Computed values

r²SCAN+rVV10 predicts that the band of the Ga-O stretch of O bonded to Ga and Si (mixed with the Si-O stretch of O bonded to Ga and Si; 2 modes per cell) at the reacting site after the step O-H* + O-SiH2(NEt2)* → (O)2SiH2* + HNEt2 (earlier: SiH2(NEt2)2 binds at O-H and loses NEt2 as HNEt2) on InGaZnO4 (amorphous, surface OH: 6.9 nm⁻²) (1.2 nm² cell) (remark: one small patch, and a learned potential made the glass; the product may have lower forms) has a mean length of the stretching bonds of 1.802 Å, a Cartesian force constant between the bond's two atoms (along the bond) of 17.2 eV/Å² and a share of the named motion in the band of 65 %.
r2SCAN meta-GGA predicts that the vacancy–sulfur complex (Va(Al)–S(N)) in 2H-aluminum nitride (in its lowest form at each charge) (remark: not checked against measurements) has a relaxation volume (charge -1, Fermi level at the valence band top) of 11.0 Å³, a relaxation volume (charge -1, Fermi level at the conduction band bottom) of 4.2 Å³, a slope of the formation energy with tensile biaxial strain in the (001) plane (charge -1, Fermi level at the valence band top) of -305 meV/%, a slope of the formation energy with tensile strain under uniaxial stress along [100] (charge -1, Fermi level at the valence band top, minimum over orientations) of -125 meV/% and a slope of the formation energy with tensile strain under uniaxial stress along [100] (charge -1, Fermi level at the valence band top, maximum over orientations) of -84 meV/%.
RPBE on r²SCAN geometries gives Sc migration by the vacancy mechanism in Mo2C (Pbcn) (on Mo's site, paired with a vacancy of Mo, axes a < c < b) (remark: not checked against measurements; activation energies built on it missed their lab check) a migration barrier (along [100]) of 2.69 eV, a upper bound on the migration barrier (within the (010) plane) of 2.74 eV, a upper bound on the migration barrier (in all three dimensions) of 2.80 eV and a top of the highest hop in which the guest moves (above the lowest guest-vacancy pair) of 2.33 eV.
HSE06 hybrid DFT gives the vacancy–aluminum complex (Va(C)–Al(C)) in carbon (Fd-3m) (charge 0, spin 1/2, about Cs symmetry, nucleus: C with 3 C at 1.51 to 1.52 Å and 1 Al at 2.06 Å, 2.73 Å from the atom with the most spin, mean of 2 alike) an isotropic ¹³C hyperfine coupling a of 85.8 MHz, an axial ¹³C hyperfine coupling b (A∥ = a + 2b) of 30.5 MHz, a net spin on the atom (in its Voronoi cell) of 0.271 electrons, a net s spin on the atom (in its PAW sphere) of 0.017 electrons and a net p spin on the atom (in its PAW sphere) of 0.167 electrons.
DFT (PBEsol) gives the band of the symmetric C-H stretch of CH3 bonded to C (6 modes per cell) at the reacting site after the step O-H* + Hf(OiPr)4 → O-Hf(OiPr)3* + iPrOH on α-cristobalite SiO2(101) slab bearing 4.9 single silanols (≡Si-OH) per square nanometer of surface (1.6 nm² cell) (remark: such values missed their lab check in r2SCAN+rVV10; another conformer than in r2SCAN+rVV10; the product may have lower forms) a harmonic wavenumber (intensity-weighted mean) of 2944 cm-1.
binary-encounter-Bethe (BEB) theory on G0W0 levels//ωB97X-D3(BJ) gives gaseous MgCp(OtBu) (name: (tert-butoxo)(cyclopentadienyl)magnesium) (remark: not checked against measurements) a total electron-impact ionization cross section at 10 eV of 0.472 Å², a total electron-impact ionization cross section at 12 eV of 1.61 Å², a total electron-impact ionization cross section at 15 eV of 4.54 Å², a total electron-impact ionization cross section at 20 eV of 10.8 Å², a total electron-impact ionization cross section at 30 eV of 19.7 Å² and a total electron-impact ionization cross section at 50 eV of 26.9 Å².
transition-state theory on rev-vdW-DF2 with r²SCAN+rVV10's prefactor gives an individual W atom on an uncovered NiAl(110) substrate (remark: the same calculation in r2SCAN+rVV10 missed its lab check on barriers) a rate per path of hopping in the easiest direction (25 °C) of 4.6e-05 s⁻¹, a rate per path of hopping in the easiest direction (100 °C) of 0.12 s⁻¹, a rate per path of hopping in the easiest direction (250 °C) of 930 s⁻¹ and a rate per path of hopping in the easiest direction (400 °C) of 130000 s⁻¹.
HSE06 hybrid DFT predicts that nitrogen on the oxygen site (N(O)) in sinoite (disilicon dinitride oxide) (net spin 1 μB at charge 0 and 0 μB at charge -1) (remark: such energies were too low in their lab check) has a vertical emission energy if radiative (electron capture at charge 0) of 3.39 eV, a vertical photoionization energy (electron release from charge -1) of 5.56 eV, a vertical emission energy if radiative (hole capture at charge -1) of 1.04 eV and a vertical photoionization energy (hole release from charge 0) of 3.21 eV.
r2SCAN meta-GGA predicts that a Ga atom (bonded to 4 O; 3.52 Å from the defect) at an O vacancy with one H 2.5 Å away (charge -1; as H on metal; the missing O was bonded to 1 Ga and 2 Zn; the metals nearest to the vacant site are Ga at 1.6 Å, Zn at 1.7 Å, Zn at 2.2 Å, Ga at 2.9 Å and Ga at 3.3 Å) in amorphous Ga-Zn oxide (Ga:Zn = 1:1) (remark: such values missed their lab check; a learned potential made the glass; metals trap two of the electrons) has a quadrupole coupling C_Q of ⁷¹Ga of 13.6 MHz and a field-gradient asymmetry η of 0.41.
r²SCAN+rVV10//rev-vdW-DF2 gives the reaction ZrCp2Cl2* + SiH3* → ZrCp2Cl* + SiH3Cl* on Si-terminated ZrSi2(021) (axes c < a < b) (remark: this method puts whole depositions too far uphill) a reaction energy (each species adsorbed separately) of 1.29 eV.
HSE06 ΔSCF predicts that an O atom (bonded to 1 P at 1.69 Å, 1 Ge at 1.93 Å and 1 Hf at 2.30 Å; bonded to the added P; 0.1 Å into the amorphous HfO2 from the interface) at a Ge dangling bond (backed by two Ge and one O) with P in place of the Ge (charge 0; 0.3 Å into the Ge from the interface) in a stack of Ge(001) with an overlayer of HfO2 (remark: atoms' shifts narrowly missed their lab check; one small model of the interface; includes a wider rearrangement of the stack) has a core-level O 1s binding-energy shift (relative to the same atom without the defect) of 0.58 eV.
DD-PBE0 on HSE06 geometries predicts that the vacancy–sulfur complex (Va(Ga)–S(P)) in zinc-blende gallium phosphide (F-43m) (charge -1, spin 1/2, about Cs symmetry, nucleus: Ga with 4 P at 2.33 to 2.38 Å, 2.33 Å from the atom with the most spin, mean of 2 alike) (remark: the isotropic part lacks core polarization) has an isotropic ⁶⁹Ga hyperfine coupling a of -30.1 MHz and an axial ⁶⁹Ga hyperfine coupling b (A∥ = a + 2b) of 1.52 MHz.
r2SCAN meta-GGA predicts that F-43m AlSb containing 2.7×10²⁰ cm⁻³ of Ge_Sb defects (1.56% of Sb sites) (periodic array of neutral dopants, at the undoped r2SCAN+rVV10 lattice) (remark: the same calculation in HSE06 missed its lab check) has a change from spin-orbit coupling in the optical effective mass (undoped host with as many holes in rigid bands) of 19 %.
RPBE//rev-vdW-DF2 gives the reaction CHC* → CH* + C* on Ir(111) precovered with 5.8 N per nm² (1.03 nm² cell) (remark: the clean surface's value is doubtful) an energy of the transition state less that on the clean surface, both relative to the gas of 1.65 eV.
LAK on r²SCAN geometries gives an O atom (bonded to 3 In; 2.36 Å from the defect) at interstitial H (charge -1; as H on metal; nearest metals In at 1.9 Å, In at 2.0 Å, In at 2.3 Å, Ga at 3.2 Å and In at 3.3 Å) in amorphous InGaO_x (In/Ga = 2/1) (remark: such values missed their lab check; a learned potential made the glass; usually not the lowest form at this charge; the sign means little, as η is near 1) a quadrupole coupling C_Q of ¹⁷O of -3.45 MHz.
HISS gives the germanium–fluorine complex (Ge(Ga)–F(N)) in wurtzite gallium nitride (P63mc) (net spin 0 μB at charge +3 and 1 μB at charge +2) (remark: one charge is never the lowest (negative U); the pair isn't bound at some charges; this method missed its lab check) a transition level above valence band (+3/+2) of 1.94 eV and a transition level below conduction band (+3/+2) of 2.12 eV.